DFT results

monoclinic ordered Ga0.25In0.75N (Pm), +2% biaxial strain in the (001) plane; PBE; atomic volume: 15.3 Å³/atom
SnSSe, sheet, +2% biaxial strain in its plane; PET-OMat-S (machine-learned potential); strain energy per atom: 7.534 meV atom⁻¹; mean in-plane 2D stress (positive = tensile): 1.392 N/m
monoclinic ordered Si0.5Ge2.5Sb4 (Pm); LDA (remark: doubtful); electronic DOS in a window of about ±0.4 eV centered on the Fermi energy: 0.371 states/eV per atom
monoclinic RbP2BiSe6 (P21), on the lattice of KP2BiSe6; HSE06@PBE; calculated bandgap energy: 2.59 eV
Ga2NSb (P3m1); PBEsol; mass per unit volume: 6.380 g cm⁻³; mean nearest-neighbor separation: 2.243 Å; cell length a: 3.158 Å; c-axis length: 24.88 Å; ⟨dNN⟩ (Sb site, 4-fold coordination): 3.066 Å
Pb2SSe (Pmmm); PBE; cell length a: 4.315 Å; b: 8.636 Å; c-axis length: 12.26 Å; mass per unit volume: 7.643 g cm⁻³; mean nearest-neighbor separation: 3.025 Å; closest interatomic contact involving lead: 3.002 Å
orthorhombic TaWMo2Se8 (Pmm2), +2% biaxial strain in the (010) plane; PBE+D3(BJ); atomic volume: 20.7 Å³/atom
bcc iron (Im-3m); PBE; electronic DOS in a window of about ±0.2 eV centered on the Fermi energy: 0.944 states/eV per atom; ⟨vF⟩: 4.126 10⁵ m/s; spin polarisation of the electronic states near the Fermi level: 46.30 %; maximum spin magnetic moment on a single atom: 2.170 μ_B; vs experiment: ordered moment = 2.2 μB (bcc, for Fe, 0 K, neutron diffraction)